Task: estimate the DFT (r2SCAN) result for Sr2CrTaO6 in I4/m.
Answer: formation energy from the elements -3.16 eV/atom

Q: What does DFT (r2SCAN) give for rhombohedral Nb2Hf2ScN4 in No. 166?
A: The density is 9.71 g/cm³, the cohesive energy per atom is 7.08 eV/atom and the N(E_F) is 0.39 per eV per atom.

Q: What does DFT (r2SCAN) give for orthorhombic Ru2EuGe2 in No. 70?
A: The volume is 19.9 Å^3/atom.

Q: What does DFT-PBEsol give for orthorhombic Ga9La4Ge in No. 38?
A: The volume is 21.6 Å^3/atom.

Q: What does r²SCAN+U give for Mn2VO5 in C2/c?
A: The maximum magnetic moment on an individual atom is 3.41 μ_B, the μ_0M_s is 1.26 T, the absolute DOS spin polarization at E_F is 100 % and the energy by which FM order is favored over the best competing order is 12.8 meV per magnetic atom.

Task: estimate the r²SCAN+rVV10 result for hexagonal TaIn3S2 in No. 187.
Answer: volume 22.2 Å^3/atom

Q: What does DFT (r2SCAN) give for orthorhombic NiHfB4 in No. 65?
A: The density is 8.91 g/cm³, the energy relative to competing phases is 52 meV per atom, the cohesive energy per atom is 6.53 eV/atom and the N(E_F) is 0.30 per eV per atom.

Task: estimate the r²SCAN+rVV10 result for rhombohedral TcCsCl6 in No. 148.
Answer: volume 26.6 Å^3/atom

Q: What does DFT (r2SCAN) give for Li2CuHfO4 in Imm2?
A: The volume is 9.8 Å^3/atom.

Q: What does DFT (LDA) give for tetragonal Ni2HoGe2 in No. 139 (compare: elements) (remark: 4f levels left out)?
A: The LDA equilibrium volume is 14.97 Å^3/atom and the formation energy in the local density approximation is -0.765 eV/atom.

Task: estimate the DFT (r2SCAN) result for cubic Sm3CSb in No. 221.
Answer: volume 24.9 Å^3/atom

Task: estimate the DFT (r2SCAN) result for LaAu2Al2 in P4/nmm.
Answer: incompressibility 103 GPa

Q: What does DFT (r2SCAN) give for rhombohedral Gd2CCl in No. 166?
A: The formation energy from the elements is -1.28 eV/atom.

Q: What does DFT (r2SCAN) give for tetragonal Rh2LaAs2 in No. 139?
A: The volume is 19.1 Å^3/atom.

Task: estimate the DFT (r2SCAN) result for RbEu2Ta3O10 in P4/mmm (remark: the magnetic order is undecided).
Answer: net magnetic moment μ 0.00 μB/atom

Task: estimate the DFT (r2SCAN) result for SrCd2As2 in I4/mmm.
Answer: density 6.08 g/cm³ and cohesive energy per atom 2.58 eV/atom